Crystal & System & Functional & Remark & Result \\
\hline
β-Ga2O3 (C2/m) with Sb on 2.5% of the Ga sites (9.5×10²⁰ cm⁻³) & periodic array of neutral dopants, site beside 6 O, at the undoped r2SCAN lattice, site symmetry m, no spin-orbit coupling & DFT (r2SCAN) & not checked against measurements; one dopant per cell can't show mixed charge states & number of delocalized host-band carriers per dopant atom 0.00 \\
aqueous SiH(SiH3)(OH)-SiH3 + H2O reaction assisted by H3PO4 (Si–Si cleavage in a cluster model of silicon) & with 3 extra explicit water molecules and 1 M etchant, via an associative route & r2SCAN-D4/SMD//B3LYP-D4 & this method missed its lab check & Gibbs free energy of activation ΔG‡ at 25 °C for the greatest climb from the reactants or any previously reached minimum 101.4 kJ mol⁻¹; log₁₀(k_TST/s⁻¹) per bond (25 °C, [etchant] = 1 M) -5.0 \\
a-SiO2 with 4.1 OH/nm² & reaction O-Si(nPr)Cl2* + H2O → O-Si(nPr)Cl(OH)* + HCl (co-reactant's ligand exchange; following O-H* + Si(nPr)Cl3 → O-Si(nPr)Cl2* + HCl; the grafted Si is bonded to one O of the surface), surface cell area 1.45 nm² & r2SCAN+rVV10 & one patch of a glass that a learned potential made & zero-point energy correction to the activation energy from the adsorbed state 0.01 eV; ΔZPE of the transition state relative to the separated reactants 0.12 eV; ZPE contribution to the adsorption energy of the precursor state before reaction 0.11 eV; ZPE contribution to the overall reaction energy, with reactants and products both at infinite separation -0.04 eV \\
gas-phase ion-pair formation e⁻ + GaMe2(NH3) → GaMe(NH3)⁺ + CH3⁻ + e⁻ & - & CCSD(T)//ωB97X-D3(BJ) & not checked against measurements & thermochemical reaction threshold ΔE(0 K) 8.32 eV \\
Y-doped wurtzite Al0.67Sc0.33N with Y on 16.7% of cation sites & (0001)-oriented film at -1% biaxial strain, single Al24Sc16Y8N48 special quasirandom structure, monodomain & DFT (r2SCAN) & not checked against measurements & piezoelectric coefficient e33 2.51 C m⁻²; piezoelectric coefficient e31 -0.79 C m⁻²; piezoelectric coefficient e15 -0.31 C m⁻²; effective thin-film piezoelectric coefficient e31,f -2.56 C m⁻² \\
unsupported w-ZnO(11-20) film (P6_3mc, 10 cation layers) & 3 H2O adsorbed on each surface per 29 Å² cell & r2SCAN+rVV10 & not checked against measurements & d_1,2 (cation layers numbered from the surface, mean of both surfaces) 1.645 angstrom; d_2,3 (cation layers numbered from the surface, mean of both surfaces) 1.609 angstrom; d_3,4 (cation layers numbered from the surface, mean of both surfaces) 1.621 angstrom; d_4,5 (cation layers numbered from the surface, mean of both surfaces) 1.613 angstrom; d_5,6 (cation layers numbered from the surface, mean of both surfaces) 1.617 angstrom \\
gaseous isopropoxodimethylgallium (GaMe2(OiPr)) & C atom (bonded to 3 H and C; one of 2 alike), molecule in isolation & r2SCAN ΔSCF on r2SCAN+rVV10 geometries & its lab check passed, but lacked some of these elements & binding energy Eb of the carbon 1s level with respect to the vacuum level on a scale anchored to one measured peak 290.10 eV; C 1s CLS relative to C coordinated to 4 H in an isolated CH4 molecule -0.74 eV; C 1s initial-state shift vs. C bound to 4 H in CH4(g) -0.06 eV; final-state relaxation contribution to the C 1s chemical shift from carbon bonded to 4 hydrogen atoms in the free CH4 molecule -0.68 eV \\
InGaZnO4 with an amorphous structure & In atom (bonded to 6 O; 3.63 Å from the defect) at interstitial H (charge +1; as a hydroxyl; nearest metals Zn at 2.3 Å, In at 2.5 Å, In at 2.6 Å, Ga at 2.8 Å and Zn at 3.0 Å) & HSE06 on r2SCAN geometries & such values missed their lab check, which had only other elements; a learned potential made the glass & ¹¹⁵In NQCC (C_Q) 123 MHz \\
bare Mo(110) surface & reaction MoO2Cl2 → MoO2Cl* + Cl* at a full inhibitor layer of N,N-dimethylaniline (bound by PhNMe2 → C8H10N* + ½ H2; 2.0 per nm²), supercell area 1.54 nm², p_gas = 10 Pa & transition-state theory on rev-vdW-DF2//r2SCAN+rVV10 & not checked against measurements; a higher saddle may lie on the way; from a constrained structure, not a true saddle; the product can fall back, so it assumes a further step that takes 1 s; with estimated vibrations & log10 of the site-normalized net reaction rate in s⁻¹ at 250 °C, with competing channels neglected -8.6; log10 of the site-normalized net reaction rate in s⁻¹ at 400 °C, with competing channels neglected -6.7; log10 of the site-normalized net reaction rate in s⁻¹ at 550 °C, with competing channels neglected -5.5 \\
the reaction SiHCl* → SiCl* + H* on Si-terminated IrSi(011) (axes b < a < c) & - & r2SCAN+rVV10//rev-vdW-DF2 & not checked against measurements & surface reaction energy ΔE, each adsorbate in its own cell 0.04 eV \\
Cu2O(100) with 5.6 bridging OH per nm² (a model of copper's native oxide) & reaction C2H5O* + H2 → EtOH + H* at a full inhibitor layer of ethanol (bound by EtOH + OH* → C2H5O* + H2O; 5.6 per nm²), 1.43 nm² cell & optB88-vdW//r2SCAN+rVV10 & r2SCAN+rVV10 missed its lab check on layers' densities and losses & reaction barrier from the adsorbed state 1.26 eV; energy of the transition state with respect to the separated reactants 1.20 eV; reaction energy from the separated reactants to the separated products 0.46 eV \\
pristine (100) surface of TiN & bis(tert-butylimido)bis(dimethylamido)molybdenum adsorbed on a full inhibitor layer of ethanol (bound by EtOH → C2H5O* + ½ H2; 6.7 per nm²), less one molecule per cell,, supercell area 1.78 nm², p_gas = 10 Pa & transition-state theory on r2SCAN+rVV10 & not checked against measurements; with estimated vibrations & log10 of the equilibrium fractional coverage by the intact molecule at 250 °C, ignoring reactions -9.8 \\
amorphous indium-gallium oxide (1:2 In:Ga) & O atom (neighbours Ga at 1.81 Å (which has 4 O), In at 1.98 Å (4 O); 2.3 Å from the defect) at an O vacancy (charge +1; the missing O was bonded to 2 In and 1 Ga; nearest metals Ga at 1.9 Å, In at 2.1 Å, In at 2.7 Å, Ga at 3.5 Å and Ga at 3.5 Å) & HSE06 on r2SCAN geometries & not checked against measurements; a learned potential made the glass; this form is never the stable one in HSE06 & Fermi contact coupling A_iso of ¹⁷O -24.4 MHz; smallest-magnitude principal value of the ¹⁷O hyperfine tensor -17.9 MHz; intermediate-magnitude ¹⁷O A-tensor principal component -18.1 MHz; ¹⁷O hyperfine principal value (largest in magnitude) -37.2 MHz \\
t-phase Hf0.5Zr0.5O2 (space group P42/nmc) with 12.5 cation% Si & relaxed lattice parameters and positions (zero stress), one Hf14Zr14Si4O64 SQS, no configurational averaging & DFT-LDA & the same calculation in r2SCAN+rVV10 missed its lab check; the tetragonal cell is distorted, and is tetragonal only on average & energy relative to the antipolar Pbca phase -126.1 meV per formula unit \\
gas-phase dissociative ionization e⁻ + Rh(acac)2 → Rh(acac)⁺ + acac + 2 e⁻ & acac: acetylacetonato & ωB97M-V//ωB97X-D3(BJ) & not checked against measurements & thermochemical reaction threshold ΔE(0 K) 10.92 eV \\
single W-for-Ni substitution 0.7 Å under the terminating Si plane of NiSi2(111) & - & r2SCAN+rVV10 on rescaled rev-vdW-DF2 geometries & the same calculation in rev-vdW-DF2 missed its lab check on pure metals & substitution energy of W for Ni relative to solid W and ferromagnetic bulk Ni 2.24 eV; E_segr from a like site at 3.8 Å depth to this site (negative if exothermic) -0.51 eV \\
bare, unpassivated (110) RuAl & C atom (in C14H17Ru; bonded to H, 2 C and Ru; one of 4 alike) of reacted Ru(EtCp)2 (split into C14H17Ru (on Al and Ru) and H (on Ru)), at a coverage of 1.00/nm² & PBEsol ΔSCF on r2SCAN+rVV10 geometries & its lab check passed, but had no case like this; other products may be lower & C 1s BE (vs. EF, one-point calibration to experiment) 284.22 eV \\
hydroxylated rutile SnO2(110), with 4.7 terminal OH and 4.7 bridging OH per nm², after adsorbing 0.8 HCl per nm² & reaction HCl(g) → HCl(surface, split or whole), surface unit cell of 1.29 nm² & rev-vdW-DF2//r2SCAN+rVV10 & not checked against measurements; sensitive to the slab's thickness & ΔEr averaged over coverage from 0 to this value -0.95 eV \\
transition state of the gas-phase reaction MoH2Cp2 + Si(OH)(NH2)3 → MoH2(OSi(NH2)3)Cp + CpH & singlet path; second reactant: a molecular model of a silanol on nitride; surface modeled: silicon nitride & ωB97X-D3(BJ) & - & length of the breaking Mo–C bond 2.17 angstrom; Mayer bond order of the scissile molybdenum–carbon bond 1.96; length of the breaking H–O bond 1.26 angstrom; Mayer bond order of the scissile hydrogen–oxygen bond 0.34; distance between the Mo and O atoms of the bond being made 2.11 angstrom; BO_Mayer(Mo–O) of the forming bond 0.45 \\
ZnO (wurtzite), Li content 8.33% and Al content 8.33% of cation sites & relaxed lattice parameters and positions (zero stress), one Zn40Li4Al4O48 SQS, no configurational averaging & DFT (PBEsol) & not checked against measurements & c-axis longitudinal speed of sound under open-circuit conditions 6.19 km/s \\
gas-phase dissociative electron attachment e⁻ + ZnMe(OEt) → ZnMe + OEt⁻ & - & CCSD(T)//ωB97X-D3(BJ) & not checked against measurements & thermochemical reaction threshold ΔE(0 K) 2.27 eV \\
aqueous-phase silicon–nitrogen bond hydrolysis assisted by H3PO4 in silicon nitride modeled as the Si(OH)3-NH2 cluster & with 3 extra explicit water molecules and 1 M etchant, via an associative route & PBE0-D3(BJ)/SMD//B3LYP-D4 & this method missed its lab check; the change with temperature is unreliable; ωB97M-V's Si-N barriers are far below those from measured etch rates & log₁₀(k_TST/s⁻¹) per bond (80 °C, [etchant] = 1 M) 5.9; log₁₀(k_TST/s⁻¹) per bond (160 °C, [etchant] = 1 M) 7.2 \\
aqueous conversion of [Ni(C6H4O2)(OH)(H2O)3]⁻ (octahedral, triplet, ligand bound by 2 phenolic O) to [Ni(C6H4O2)(OH)(H2O)2]⁻ (square pyramidal, triplet, ligand bound by 2 phenolic O) & balanced by liquid water; ligand, in any protonation state: catecholate & ωB97M-V/SMD//B3LYP-D4 with no outer waters & not checked against measurements & standard Gibbs energy difference (products − reactants) at 25 °C 3.2 kJ mol⁻¹ \\
Zn2Ti Laves phase & - & RPBE//rev-vdW-DF2 & only collinear orders in a small cell were searched & total magnetization per formula unit 1.22 μB; maximum on-site magnetic moment 1.08 μB \\